Formula; System; Method; Remark; Result
(101)-oriented α-cristobalite SiO2 with 4.9 single surface silanol groups per square nanometer; etch step (*O)3Si(CH3) + HF(g) → (*O)3SiF + CH4(g) (HF replacing CH3), 1.63 nm² supercell; HSE06-D3(BJ)//r²SCAN+rVV10 with a CCSD(T) cluster correction; not checked against measurements; "pre-reaction adsorption energy (negative = favorable) -0.58 eV; E_rxn (non-interacting products minus non-interacting reactants) -1.40 eV; relative energy of the adsorbed product state (separated reactants = 0) -1.49 eV; desorption energy E_des of the volatile product 0.09 eV"
Si(100)-(2×1), with one H on each dimer atom; "etch step (*Ge)2(*GeH)SiH + HCl(g) → (*Ge)(*GeH)SiHCl + *GeH (HCl breaking the Si-Ge back bond; Ge in place of three of the site's Si neighbours), 1.18 nm² cell"; r²SCAN+rVV10; not checked against measurements; "pre-reaction adsorption energy, negative for a bound state -0.17 eV; energy change of reaction from isolated reactants to product, best site found -0.12 eV"